First-principles data

compound & space group & functional & total magnetic moment per atom [μB/atom] \\
\hline
Co$_3$Au$_3$O$_8$ & R32 & DFT (PBEsol) & 0.32 \\